DFT results

Crystal, Symmetry, Method, Result
F6 Mg2 V1, P4₂/mnm, r2SCAN+U, gap slope with pressure 17.3 meV/GPa; computed gap slope with log volume -1.82 eV; computed least direct gap slope with log volume -1.82 eV; log moment slope with log volume 0.01; hydrostatic bulk modulus 105 GPa
C2 Gd1 Ni1, Amm2, DFT (r2SCAN), largest spin moment within a sphere 6.99 μB
YAt2Br, C2/m, r2SCAN shifted to the HSE06 gap + SOC, refractive index at long wavelengths 2.14; electronic permittivity 4.58; refractive index at 589 nm 2.28; birefringence at long wavelengths 0.123; birefringence at 589 nm 0.175; onset of direct absorption at 1 per μm 2.96 eV
Pt4 Si4 Sr3, Immm, DFT (r2SCAN), formation energy -0.97 eV/atom
PdAsSe, P21/c, DFT (r2SCAN), resistivity times mean free path along worst axis 26.4 ×10⁻¹⁶ Ω m²
Hf1 Mg1 Mo1 O6, P4₂nm, hybrid DFT (HSE06), computed least direct gap 3.08 eV; computed band gap with spin-orbit coupling 3.08 eV; computed least direct gap with spin-orbit coupling 3.08 eV
C₁₄H₂₈Cu₂O₂₀, P-1, r2SCAN+rVV10, electron mass (along a) 3.9 m_e
Ga4 Ru3 Sc1, Pmma, DFT (r2SCAN), "electrons per atom (filled shells, Sc 3d) 1.9; band centre from the Fermi level (filled shells, Sc 3d) -2.57 eV; electrons per atom (filled shells, Ru 4d) 7.5; band centre from the Fermi level (filled shells, Ru 4d) -2.38 eV; electrons per atom (filled shells, Ga 4s) 1.0; band centre from the Fermi level (filled shells, Ga 4s) -7.53 eV"
Cu1 Rh4 Zr5, P4/mmm, DFT (r2SCAN), states at the Fermi level 0.86 per eV per atom
Al3 In2 La3 Rh1, P-62m, DFT (r2SCAN), permittivity at 633 nm (ε1) 2.5; permittivity at 633 nm (ε2) 21
RbTl2PuF6, P21/c, r2SCAN+U, magnetisation 0.27 T
Hf2 Mn1 S4, C2/m, DFT (r2SCAN), bulk modulus 76 GPa
CsLiCeS3, P21/m, r2SCAN+rVV10, mean Bader basin volume (Cs) 37.9 Å³; mean Bader basin volume (Li) 3.5 Å³; mean Bader basin volume (Ce) 18.7 Å³; mean Bader basin volume (S) 35.0 Å³
Au1 Ga4 Te7, Pmn2₁, r2SCAN+rVV10, "electrons per atom (filled shells, Au 5d) 9.7; band centre from the Fermi level (filled shells, Au 5d) -3.70 eV; electrons per atom (filled shells, Ga 4s) 1.2; band centre from the Fermi level (filled shells, Ga 4s) -7.11 eV; electrons per atom (filled shells, Ga 4p) 1.9; electrons per atom (filled shells, Te 5s) 1.7"
Co1 O6 Sb2, P-31m, r2SCAN+U, gap slope with pressure 0.3 meV/GPa; computed gap slope with log volume -0.05 eV; computed least direct gap slope with log volume 0.52 eV; log moment slope with log volume 0.01; hydrostatic bulk modulus 132 GPa
Co1 Gd3 Ni1, C2/m, DFT (r2SCAN), interband ε2 (0.5 eV) 62; interband ε2 (0.75 eV) 42; interband ε2 (1 eV) 30; interband ε2 (1.25 eV) 28; interband ε2 (1.5 eV) 25; interband ε2 (2 eV) 18